Calculated properties

formula & space group & case & functional & remark & isotropic ²⁷Al HFCC [MHz] & b(²⁷Al) = (A$_∥$ − A$_{iso}$)/2 [MHz] \\
\hline
wurtzite AlN & P63mc & Li on Al's site next to O on N's site, charge +1, spin 1, about Cs symmetry, nucleus: Al with 4 N at 1.87 to 1.92 Å, 1.92 Å from the atom with the most spin, mean of 2 alike & DD-PBE0 on HSE06 geometries & the isotropic part lacks core polarization & -11.8 & 0.98 \\